Computed values

hcp gold(0001) slab, 7.2 Å film / LDA / theoretical VBM–CBM gap 0.00 eV [experiment: bulk Au (phase not stated): band gap 0 eV (a metal, no gap)]
BaCd2P2 (P-3m1), (10-11) surface, 6.9 Å film / RPBE (remark: doubtful: it includes the strain energy of another functional's geometry) / specific surface energy 0.24 J/m2
1T-hafnium disulphide (P-3m1), P dopant on a S site, 1 in 18 / LDA (remark: doubtful: it includes the strain energy of another functional's geometry) / substitution energy 2.70 eV
In2Ga2SSe3 (P3m1), Zn dopant on a Ga site (site 2 of 2), 1 in 8 / LDA (remark: doubtful: the moment doesn't fit the electron count, so bands are partly filled on this k-mesh) / theoretical ε(lowest unoccupied) − ε(highest occupied) 0.000 eV
VTeSe, Ta dopant on a vanadium site in a sheet, 25% Ta / LDA (VWN) / density of states N(E) averaged over approximately EF ± 0.4 eV 0.759 states/eV per atom / electron spin polarization in an energy window around EF -4.77 % / total magnetic moment per cell 2.137 μB / maximum spin magnetic moment on a single atom 0.524 μB
B20 CoGe (P213), neutral Ge vacancy, 32-atom cell / PBE (remark: doubtful: the moment doesn't fit the electron count, so bands are partly filled on this k-mesh) / total magnetic moment per cell 4.752 μB / maximum spin magnetic moment on a single atom 0.583 μB
rock salt tantalum monocarbide (Fm-3m), Cl dopant on a C site, 1 in 16 / PBE (remark: doubtful) / substitution energy 2.98 eV
Ba2ZrPbO6 (Fm-3m), La dopant on a Ba site, 1 in 8 / PBEsol / lattice parameter a 8.488 Å / average distance from the impurity site to the 12 nearest atoms 2.872 Å / per-atom volume change ΔV/V0 0.790 %
WReS2Te2 (Pm) / PET-OMat-S (machine-learned potential) (remark: doubtful: it includes the strain energy of another functional's geometry) / E_form -0.21 eV atom⁻¹
Sc2In2GaN5 (Cm), S dopant on a N site (site 4 of 5), 1 in 15 / PBEsol / substitution energy 1.39 eV
In4AsSb3 (Amm2) / LDA / E_form -0.11 eV atom⁻¹
SrCaNbTiO6 (Pmmm) / PBEsol / theoretical VBM–CBM gap 0.00 eV
K2NiF4-type Cs2AgF4(001) slab (I4/mmm), 14.8 Å film / PBE / specific surface energy 0.07 J/m2
TiPt3 (Cmmm), under -0.5% of biaxial strain in the (110) plane / PBEsol / density of states N(E) averaged over approximately EF ± 0.4 eV 0.563 states/eV per atom
Hf2TiVO8 (Pm), neutral O vacancy (site 1 of 8), 24-atom cell / PBEsol0 (remark: doubtful) / theoretical widest band gap in the vicinity of the Fermi level 1.724 eV
CdZn2Te3 (I-4m2), (100) surface, 4.4 Å film / PBEsol / theoretical Eg (direct) 2.046 eV
In2ScAlO6 (P-6m2), neutral O vacancy (next to 3 Al), 40-atom cell / HSE03 / theoretical widest band gap in the vicinity of the Fermi level 2.101 eV / theoretical ε(lowest unoccupied) − ε(highest occupied) 0.921 eV
HfZrSe4 (C2/m), sheet, 1 layer / LDA / electron affinity 5.38 eV
Li4Cl3Br(010) slab (C2/m), 7.3 Å film / PBEsol / specific surface energy 0.32 J/m2
Ir5Co3Al8 (Amm2), Pd dopant on an Ir site (site 2 of 5), 20% Pd / PBE / density of states N(E) averaged over approximately EF ± 0.4 eV 0.365 states/eV per atom
MgZn3O4(11-20) slab (P3m1), 8.1 Å film / rigid-ion Morse (force field) / specific surface energy 1.27 J/m2
WP2 (C2/m), (100) surface, 14.9 Å film / PBE / density of states N(E) averaged over approximately EF ± 0.2 eV 0.442 states/eV per atom
PdSeS (Pca21), (010) surface, 5.9 Å film / PBEsol / electron affinity 4.46 eV
Ga4AlAs4Sb (Cm) / MACE-MPA-0 (machine-learned potential) / lowest ω_opt(Γ) (< 0 if imaginary) 49.84 1/cm